Computed values

1. BaCaW2S6 (#123), cell parameters taken from SrCaW2S6: MS2 computed energy gap 0.00 eV
2. Pb3Hf3N8 (#44): HSE06 computed energy gap 0.64 eV